DFT results

We ran HSE06 on a N atom occupying an O lattice site complexed with a Sc atom occupying a Hf lattice site (NO–ScHf) in m-hafnium oxide (charge +1, spin 1/2, on the O site with 3 Hf at a mean 2.08 Å, about C1 symmetry, nucleus: N with 1 O at 1.39 Å, 1 Sc at 2.13 Å and 1 Hf at 2.22 Å, part of the defect and with the most spin) and found that its net p spin on the atom (in its PAW sphere) is 0.527 electrons. We ran r²SCAN on a Zn atom occupying a W lattice site (ZnW) in hexagonal WC (tungsten carbide) in P-6m2, #187 (element-rich limits at μi = μi(pure element) or where a vacancy formation energy reaches zero, other compounds neglected) (remark: not checked against measurements) and found that its solution energy (W-rich, Zn from bulk Zn) is 4.81 eV and its solution energy (C-rich, Zn from bulk Zn) is 4.35 eV.